Simulation summary

We ran SevenNet-l3i5 (machine-learned potential) on ZnMn6GeC2 (#123) (+1% uniaxial strain along [001]) and found that its volume is 11.3 Å³ per atom.
We ran DFT (LDA) on AgTmGe (#189) (-1.5% biaxial strain in the (0001) plane) and found that its volume is 18.9 Å³ per atom.
When Ga2Co3Fe3 (#166) is calculated with DFT-PBE (remark: not the ground state; doubtful), the formation energy is -0.05 eV per atom.
When AlInAs2 (#31) is calculated with DFT-PBE, the hole mass (harmonic mean over directions) is 0.084 m_e.